DFT results

[LDA] Sn3GeO8 (space group Cmmm), neutral H interstitial defect, 24-atom supercell, referenced to the pure elements (remark: doubtful: it includes the strain energy of another functional's geometry): defect formation energy = -0.3 eV
[BLYP] LiInO (space group P4/mmm), neutral antisite In on the Li sublattice, (001) biaxial strain ε = -1.5% (indexed on the ordered crystal's axes), 24 atoms per cell, elemental reference states (remark: doubtful: it includes the strain energy of another functional's geometry): defect formation energy = 2.9 eV
[vdW-DF2] TaZrCN (space group R3m), neutral N vacancy, 28-atom supercell, referenced to the pure elements (remark: doubtful: it includes the strain energy of another functional's geometry): defect formation energy = 2.7 eV
[PBE] HfZrO4 (space group I41/a), neutral Hf vacancy, 24-atom cell, from the pure elements (remark: doubtful: it includes the strain energy of another functional's geometry): defect formation energy = 16.5 eV
[PBE] SnGeSi14 (space group P-42m), neutral Si vacancy (site 1 of 5), 32-atom supercell, referenced to the pure elements (remark: doubtful: it includes the strain energy of another functional's geometry): defect formation energy = 2.8 eV
[MACE-MPA-0 (machine-learned potential)] SrBa2P2O8 (space group R-3m), neutral antisite Sr on the Ba sublattice, 26-atom supercell, referenced to the pure elements: defect formation energy = 0.0 eV
[r2SCAN+D4] AlGaO3 (space group R3c), neutral Al-on-Ga antisite, 40-atom cell, from the pure elements: defect formation energy = -3.0 eV
[LDA] CdMgTe2 (space group P3m1), neutral antisite Mg on the Cd sublattice, 36-atom supercell, referenced to the pure elements: defect formation energy = -1.0 eV
[PBE] Mg4SnSiO8 (space group F-43m), neutral O interstitial, 28-atom cell, from the pure elements: defect formation energy = 1.6 eV
[PET-OMat-S+D3(BJ) (machine-learned potential)] ZnMg3S4 (space group Pm-3m), neutral Zn vacancy, 32-atom supercell, referenced to the pure elements: defect formation energy = 2.6 eV
[SevenNet-l3i5 (machine-learned potential)] Ge13Si3 (space group Cm), neutral Si vacancy (site 1 of 2), Ge-rich case, periodic cell with 32 atoms: defect formation energy = 1.7 eV
[MACE-MPA-0 (machine-learned potential)] Al3GaAs2SbP (space group Pm), neutral antisite Ga on the P sublattice, 32-atom supercell, referenced to the pure elements: defect formation energy = 1.9 eV
[r²SCAN] PbF2 (space group R-3m), neutral Pb vacancy, -3% biaxial (111) strain, 24-atom supercell, Pb-rich conditions (remark: doubtful: it includes the strain energy of another functional's geometry): defect formation energy = 5.3 eV
[PET-OMat-S (machine-learned potential)] Al4PAs3 (space group Pmm2), neutral P-on-As antisite (site 1 of 2), 32-atom cell, from the pure elements: defect formation energy = -0.3 eV
[PET-OMAD-S (machine-learned potential)] BaCsSb4 (space group Pm), neutral antisite Cs on the Ba sublattice, 36-atom supercell, referenced to the pure elements: defect formation energy = 1.8 eV
[PBE] In2AlAs3 (space group Cm), neutral In-on-Al antisite, 30-atom cell, from the pure elements: defect formation energy = 0.5 eV
[r²SCAN] SnGe3Si8 (space group P1), neutral O interstitial defect, 24-atom supercell, referenced to the pure elements: defect formation energy = -2.7 eV
[PBE+D3] AlGa2InO6 (space group Cm), neutral O vacancy (next to 2 Ga), 30-atom supercell, referenced to the pure elements (remark: doubtful: it includes the strain energy of another functional's geometry): defect formation energy = 3.7 eV
[PBE] W4Se7Te (space group P3m1), neutral W vacancy (site 3 of 4), 36-atom supercell, referenced to the pure elements (remark: doubtful: it includes the strain energy of another functional's geometry): defect formation energy = 2.9 eV
[MACE-MPA-0 (machine-learned potential)] TiSiO4 (space group C2/m), neutral O vacancy (next to 3 Si), 36-atom supercell, referenced to the pure elements: defect formation energy = 3.1 eV
[MACE-MPA-0 (machine-learned potential)] TiPN3 (space group Amm2), neutral P vacancy, 30-atom supercell, referenced to the pure elements: defect formation energy = 3.7 eV
[PBEsol] Ti8Li3O16 (space group P-4m2), neutral O vacancy (site 2 of 4), 27-atom supercell, referenced to the pure elements: defect formation energy = 5.8 eV
[r²SCAN] Ta2LiNaO6 (space group R3), neutral Li vacancy, 40-atom supercell, referenced to the pure elements (remark: doubtful: it includes the strain energy of another functional's geometry): defect formation energy = 5.2 eV
[GFN1-xTB (tight binding)] hcp Ir (space group P63/mmc), neutral Ir interstitial, 36-atom cell, from the pure elements: defect formation energy = 3.3 eV